1. Cr3Mn3Te8 [R-3m], magnesium on the manganese site (6-fold site), 1 in 6: r²SCAN+rVV10 density of states within about 0.4 eV of the Fermi energy 0.200 states/eV per atom, spin polarization P close to the Fermi level 98.38 %, net magnetic moment of the simulation cell (spin only) 41 μB, highest spin magnetic moment among all atomic sites 4.387 μB
2. WN2 [Fm-3m]: r2SCAN density of states within about 0.4 eV of the Fermi energy 0.597 states/eV per atom
3. Pt2Se3 [C2/m], neutral Se vacancy (site 2 of 3), 30-atom cell: r²SCAN+D3(BJ) density of states within about 0.4 eV of the Fermi energy 0.341 states/eV per atom
4. Sr2Ir3O8 [C2/m]: vdW-DF-cx density of states within about 0.4 eV of the Fermi energy 0.503 states/eV per atom, highest spin magnetic moment among all atomic sites 0.000 μB
5. Au4AgCu2Sn5 [P3m1]: mBEEF density of states within about 0.4 eV of the Fermi energy 0.369 states/eV per atom
6. Sc4Os7Ge6 [Im-3m], titanium on the scandium site, 1 in 8: SOGGA density of states within about 0.4 eV of the Fermi energy 0.664 states/eV per atom
7. LaCu10In [Pmmm]: HISS density of states within about 0.4 eV of the Fermi energy 0.296 states/eV per atom
8. W3RhB3 [Cmcm], neutral tungsten-on-rhodium antisite defect, 42-atom cell: r²SCAN-L density of states within about 0.4 eV of the Fermi energy 0.393 states/eV per atom
9. Mg6Pd2Zn [P-3m1]: PBEsol density of states within about 0.4 eV of the Fermi energy 0.301 states/eV per atom
10. HfPTe [C2/m], neutral Hf vacancy, 30-atom cell: r2SCAN density of states within about 0.4 eV of the Fermi energy 0.309 states/eV per atom
11. Nb2MoVS8 [P-6m2]: HSE06+D3(BJ) density of states within about 0.4 eV of the Fermi energy 0.157 states/eV per atom, spin polarization P close to the Fermi level -50.64 %, highest spin magnetic moment among all atomic sites 1.078 μB
12. Co5NiCu2 [Pmm2]: PBEsol density of states within about 0.4 eV of the Fermi energy 1.087 states/eV per atom, spin polarization P close to the Fermi level -64.69 %, highest spin magnetic moment among all atomic sites 1.639 μB